Simulation summary

Compound  Case  Method  Remark  Energy relative to the polar orthorhombic Pca2_1 film [meV per formula unit]
Sr-doped, O-deficient tetragonal ZrO2 (P42/nmc) with Sr on 3.12% of cation sites and compensating vacancies on 1.56% of O sites  clamped to the polar phase's (111) plane at +3% biaxial strain, in its own lowest orientation, one quasi-random Zr31SrO63 cell  DFT-r2SCAN  the same calculation in r2SCAN+rVV10 missed its lab check; the tetragonal cell is distorted, and is tetragonal only on average  -6.2
HfO2 with the tetragonal P42/nmc structure  clamped to the polar phase's (001) plane at -2% biaxial strain, in its own lowest orientation  DFT (LDA)  the same calculation in r2SCAN+rVV10 missed its lab check  60.4
Ca-substituted Pbca Hf0.5Zr0.5O2 (antipolar orthorhombic), Ca/(all cations) = 3.12%, compensating O vacancy site fraction = 1.56%  clamped to the polar phase's (001) plane at 0% biaxial strain, in its own lowest orientation, one quasi-random Zr16Hf15CaO63 cell  HSE06 on r2SCAN+rVV10 geometries  not checked against measurements  -8.6
Y-doped polar orthorhombic Hf0.5Zr0.5O2 (Pca2₁) with Y on 6.25% of cation sites and charge-compensating vacancies on 1.56% of O sites  clamped to the polar phase's (111) plane at -2% biaxial strain, in its own lowest orientation, one quasi-random Hf15Zr15Y2O63 cell  HSE06 on r2SCAN+rVV10 geometries  not checked against measurements  -0.7
m-phase ZrO2 (P21/c) with a titanium content of 6.25% of all cations  clamped to the polar phase's (001) plane at +1% biaxial strain, in its own lowest orientation, one quasi-random Zr30Ti2O64 cell  DFT (LDA)  not checked against measurements  -42.9
antipolar orthorhombic (Pbca) ZrO2 with Ba on 3.12% of the cation sites and compensating vacancies on 1.56% of the O sites  clamped to the polar phase's (001) plane at 0% biaxial strain, in its own lowest orientation, one quasi-random Zr31BaO63 cell  DFT-r2SCAN  not checked against measurements  -10.1
antipolar Pbca-HfO2 with 6.25% of the host cations replaced by cerium  clamped to the polar phase's (001) plane at -3% biaxial strain, in its own lowest orientation, one quasi-random Hf30Ce2O64 cell  HSE06 on r2SCAN+rVV10 geometries  not checked against measurements  -93.5
o-Hf0.5Zr0.5O2 (Pca2₁, polar)  clamped to the polar phase's (111) plane at -3% biaxial strain, in its own lowest orientation, one quasi-random Hf16Zr16O64 cell  DFT-r2SCAN  not checked against measurements  -0.8
La-substituted Pbca Hf0.5Zr0.5O2 (antipolar orthorhombic), La/(all cations) = 6.25%, compensating O vacancy site fraction = 1.56%  clamped to the polar phase's (001) plane at +2% biaxial strain, in its own lowest orientation, one quasi-random Hf15Zr15La2O63 cell  HSE06 on r2SCAN+rVV10 geometries  not checked against measurements  -6.8
Sc-substituted Pbca ZrO2 (antipolar orthorhombic), Sc/(all cations) = 6.25%, compensating O vacancy site fraction = 1.56%  clamped to the polar phase's (001) plane at 0% biaxial strain, in its own lowest orientation, one quasi-random Zr30Sc2O63 cell  DFT-r2SCAN  not checked against measurements  -5.1
polar orthorhombic (Pca21) Hf0.5Zr0.5O2 with Ce on 6.25% of the cation sites  clamped to the polar phase's (001) plane at -3% biaxial strain, in its own lowest orientation, one quasi-random Hf15Zr15Ce2O64 cell  r2SCAN+rVV10  not checked against measurements  -63.3
tetragonal (P42/nmc) Hf0.5Zr0.5O2 with Al on 6.25% of the cation sites and compensating vacancies on 1.56% of the O sites  clamped to the polar phase's (001) plane at -2% biaxial strain, in its own lowest orientation, one quasi-random Hf15Zr15Al2O63 cell  HSE06 on r2SCAN+rVV10 geometries  the same calculation in r2SCAN+rVV10 missed its lab check  11.1
Mg-substituted Pbca ZrO2 (antipolar orthorhombic), Mg/(all cations) = 3.12%, compensating O vacancy site fraction = 1.56%  clamped to the polar phase's (001) plane at +2% biaxial strain, in its own lowest orientation, one quasi-random Zr31MgO63 cell  DFT-PBEsol  not checked against measurements  -17.2
Ba-doped, O-deficient tetragonal HfO2 (P42/nmc) with Ba on 3.12% of cation sites and compensating vacancies on 1.56% of O sites  clamped to the polar phase's (111) plane at -2% biaxial strain, in its own lowest orientation, one quasi-random Hf31BaO63 cell  r2SCAN+rVV10  this method missed its lab check; the tetragonal cell is distorted, and is tetragonal only on average  35.2
m-phase Hf0.5Zr0.5O2 (P21/c) with a titanium content of 6.25% of all cations  clamped to the polar phase's (001) plane at -2% biaxial strain, in its own lowest orientation, one quasi-random Hf15Zr15Ti2O64 cell  DFT-r2SCAN  not checked against measurements  -50.6
Al-doped, O-deficient tetragonal HfO2 (P42/nmc) with Al on 6.25% of cation sites and compensating vacancies on 1.56% of O sites  clamped to the polar phase's (111) plane at +1% biaxial strain, in its own lowest orientation, one quasi-random Hf30Al2O63 cell  DFT-r2SCAN  the same calculation in r2SCAN+rVV10 missed its lab check; the tetragonal cell is distorted, and is tetragonal only on average  25.2